Simulation summary

LaBiO3 in R3c by a learned potential, harmonic, on a structure that the potential relaxed and DFT didn't → minimum optical mode frequency at Γ from a machine-learning force field (MLFF, imaginary modes negative) 88 cm⁻¹, highest Γ-point phonon frequency without LO-TO splitting (machine-learning potential) 568 cm⁻¹, minimum phonon frequency over cell-doubling q-points with a machine-learned interatomic potential (negative values denote imaginary frequencies) 33 cm⁻¹, MLIP minimum phonon frequency ω_min (negative if imaginary, otherwise 0) 0 cm⁻¹, upper limit of the phonon spectrum predicted by an ML potential 586 cm⁻¹, MLIP-predicted mean phonon wavenumber 258 cm⁻¹
Lu3Te4 in Cmmm by a learned potential, harmonic, on a structure that the potential relaxed and DFT didn't → minimum optical mode frequency at Γ from a machine-learning force field (MLFF, imaginary modes negative) 51 cm⁻¹, highest Γ-point phonon frequency without LO-TO splitting (machine-learning potential) 164 cm⁻¹, minimum phonon frequency over cell-doubling q-points with a machine-learned interatomic potential (negative values denote imaginary frequencies) 34 cm⁻¹, MLIP minimum phonon frequency ω_min (negative if imaginary, otherwise 0) 0 cm⁻¹, upper limit of the phonon spectrum predicted by an ML potential 167 cm⁻¹, MLIP-predicted mean phonon wavenumber 104 cm⁻¹
Sb2O2Se in I4/mmm by a learned potential, harmonic, on a structure that the potential relaxed and DFT didn't → minimum optical mode frequency at Γ from a machine-learning force field (MLFF, imaginary modes negative) -106 cm⁻¹, highest Γ-point phonon frequency without LO-TO splitting (machine-learning potential) 442 cm⁻¹, minimum phonon frequency over cell-doubling q-points with a machine-learned interatomic potential (negative values denote imaginary frequencies) -84 cm⁻¹, MLIP minimum phonon frequency ω_min (negative if imaginary, otherwise 0) -106 cm⁻¹, upper limit of the phonon spectrum predicted by an ML potential 536 cm⁻¹
BaAs2 in Pc by a learned potential, harmonic, on a structure that the potential relaxed and DFT didn't → minimum optical mode frequency at Γ from a machine-learning force field (MLFF, imaginary modes negative) 34 cm⁻¹, highest Γ-point phonon frequency without LO-TO splitting (machine-learning potential) 249 cm⁻¹, minimum phonon frequency over cell-doubling q-points with a machine-learned interatomic potential (negative values denote imaginary frequencies) 22 cm⁻¹, MLIP minimum phonon frequency ω_min (negative if imaginary, otherwise 0) 0 cm⁻¹, upper limit of the phonon spectrum predicted by an ML potential 249 cm⁻¹, MLIP-predicted mean phonon wavenumber 121 cm⁻¹
LiBe2GaTe4 in I-42m by a learned potential, harmonic, on a structure that the potential relaxed and DFT didn't → minimum optical mode frequency at Γ from a machine-learning force field (MLFF, imaginary modes negative) 74 cm⁻¹, highest Γ-point phonon frequency without LO-TO splitting (machine-learning potential) 481 cm⁻¹, minimum phonon frequency over cell-doubling q-points with a machine-learned interatomic potential (negative values denote imaginary frequencies) 50 cm⁻¹, MLIP minimum phonon frequency ω_min (negative if imaginary, otherwise 0) 0 cm⁻¹, upper limit of the phonon spectrum predicted by an ML potential 493 cm⁻¹, MLIP-predicted mean phonon wavenumber 231 cm⁻¹
Sc2ZnS in Cmcm, element: Zn by a learned potential, harmonic, on a structure that the potential relaxed and DFT didn't → minimum optical mode frequency at Γ from a machine-learning force field (MLFF, imaginary modes negative) 95 cm⁻¹, highest Γ-point phonon frequency without LO-TO splitting (machine-learning potential) 355 cm⁻¹, minimum phonon frequency over cell-doubling q-points with a machine-learned interatomic potential (negative values denote imaginary frequencies) -33 cm⁻¹, MLIP minimum phonon frequency ω_min (negative if imaginary, otherwise 0) -33 cm⁻¹, upper limit of the phonon spectrum predicted by an ML potential 355 cm⁻¹
Hf5ZnSb3 in P63/mcm by a learned potential, harmonic, on a structure that the potential relaxed and DFT didn't → minimum optical mode frequency at Γ from a machine-learning force field (MLFF, imaginary modes negative) 62 cm⁻¹, highest Γ-point phonon frequency without LO-TO splitting (machine-learning potential) 217 cm⁻¹, minimum phonon frequency over cell-doubling q-points with a machine-learned interatomic potential (negative values denote imaginary frequencies) 45 cm⁻¹, MLIP minimum phonon frequency ω_min (negative if imaginary, otherwise 0) 0 cm⁻¹, upper limit of the phonon spectrum predicted by an ML potential 221 cm⁻¹, MLIP-predicted mean phonon wavenumber 134 cm⁻¹
Lu5SbTe5 in C2/m by a learned potential, harmonic, on a structure that the potential relaxed and DFT didn't → minimum optical mode frequency at Γ from a machine-learning force field (MLFF, imaginary modes negative) 45 cm⁻¹, highest Γ-point phonon frequency without LO-TO splitting (machine-learning potential) 172 cm⁻¹, minimum phonon frequency over cell-doubling q-points with a machine-learned interatomic potential (negative values denote imaginary frequencies) 28 cm⁻¹, MLIP minimum phonon frequency ω_min (negative if imaginary, otherwise 0) 0 cm⁻¹, upper limit of the phonon spectrum predicted by an ML potential 172 cm⁻¹, MLIP-predicted mean phonon wavenumber 105 cm⁻¹
Dy2VO5 in Pnma by a learned potential, harmonic, on a structure that the potential relaxed and DFT didn't → minimum optical mode frequency at Γ from a machine-learning force field (MLFF, imaginary modes negative) 73 cm⁻¹, highest Γ-point phonon frequency without LO-TO splitting (machine-learning potential) 893 cm⁻¹, minimum phonon frequency over cell-doubling q-points with a machine-learned interatomic potential (negative values denote imaginary frequencies) 44 cm⁻¹, MLIP minimum phonon frequency ω_min (negative if imaginary, otherwise 0) 0 cm⁻¹, upper limit of the phonon spectrum predicted by an ML potential 896 cm⁻¹, MLIP-predicted mean phonon wavenumber 349 cm⁻¹
TiCu5 in P-62m, element: Ti by a learned potential, harmonic, on a structure that the potential relaxed and DFT didn't → minimum optical mode frequency at Γ from a machine-learning force field (MLFF, imaginary modes negative) 103 cm⁻¹, highest Γ-point phonon frequency without LO-TO splitting (machine-learning potential) 275 cm⁻¹, minimum phonon frequency over cell-doubling q-points with a machine-learned interatomic potential (negative values denote imaginary frequencies) 71 cm⁻¹, MLIP minimum phonon frequency ω_min (negative if imaginary, otherwise 0) 0 cm⁻¹, upper limit of the phonon spectrum predicted by an ML potential 284 cm⁻¹, MLIP-predicted mean phonon wavenumber 172 cm⁻¹
Ni2Mn3O8 in Pmn21 by a learned potential, harmonic, on a structure that the potential relaxed and DFT didn't → minimum optical mode frequency at Γ from a machine-learning force field (MLFF, imaginary modes negative) 66 cm⁻¹, highest Γ-point phonon frequency without LO-TO splitting (machine-learning potential) 722 cm⁻¹, minimum phonon frequency over cell-doubling q-points with a machine-learned interatomic potential (negative values denote imaginary frequencies) 44 cm⁻¹, MLIP minimum phonon frequency ω_min (negative if imaginary, otherwise 0) 0 cm⁻¹, upper limit of the phonon spectrum predicted by an ML potential 729 cm⁻¹, MLIP-predicted mean phonon wavenumber 411 cm⁻¹
aluminum tetraoxycarbide in Cmc21 by a learned potential, harmonic, on a structure that the potential relaxed and DFT didn't → minimum optical mode frequency at Γ from a machine-learning force field (MLFF, imaginary modes negative) 160 cm⁻¹, highest Γ-point phonon frequency without LO-TO splitting (machine-learning potential) 931 cm⁻¹, minimum phonon frequency over cell-doubling q-points with a machine-learned interatomic potential (negative values denote imaginary frequencies) 97 cm⁻¹, MLIP minimum phonon frequency ω_min (negative if imaginary, otherwise 0) 0 cm⁻¹, upper limit of the phonon spectrum predicted by an ML potential 962 cm⁻¹, MLIP-predicted mean phonon wavenumber 506 cm⁻¹
Ti5Si in R32, element: Ti by a learned potential, harmonic, on a structure that the potential relaxed and DFT didn't → minimum optical mode frequency at Γ from a machine-learning force field (MLFF, imaginary modes negative) 136 cm⁻¹, highest Γ-point phonon frequency without LO-TO splitting (machine-learning potential) 379 cm⁻¹, minimum phonon frequency over cell-doubling q-points with a machine-learned interatomic potential (negative values denote imaginary frequencies) 94 cm⁻¹, MLIP minimum phonon frequency ω_min (negative if imaginary, otherwise 0) 0 cm⁻¹, upper limit of the phonon spectrum predicted by an ML potential 379 cm⁻¹, MLIP-predicted mean phonon wavenumber 227 cm⁻¹
Ag2NiMnO4 in P2/c by a learned potential, harmonic, on a structure that the potential relaxed and DFT didn't → minimum optical mode frequency at Γ from a machine-learning force field (MLFF, imaginary modes negative) 81 cm⁻¹, highest Γ-point phonon frequency without LO-TO splitting (machine-learning potential) 668 cm⁻¹, minimum phonon frequency over cell-doubling q-points with a machine-learned interatomic potential (negative values denote imaginary frequencies) 27 cm⁻¹, MLIP minimum phonon frequency ω_min (negative if imaginary, otherwise 0) 0 cm⁻¹, upper limit of the phonon spectrum predicted by an ML potential 691 cm⁻¹, MLIP-predicted mean phonon wavenumber 339 cm⁻¹
BaCdF4 in Cmc21 by a learned potential, harmonic, on a structure that the potential relaxed and DFT didn't → minimum optical mode frequency at Γ from a machine-learning force field (MLFF, imaginary modes negative) 62 cm⁻¹, highest Γ-point phonon frequency without LO-TO splitting (machine-learning potential) 447 cm⁻¹, minimum phonon frequency over cell-doubling q-points with a machine-learned interatomic potential (negative values denote imaginary frequencies) 14 cm⁻¹, MLIP minimum phonon frequency ω_min (negative if imaginary, otherwise 0) 0 cm⁻¹, upper limit of the phonon spectrum predicted by an ML potential 499 cm⁻¹, MLIP-predicted mean phonon wavenumber 203 cm⁻¹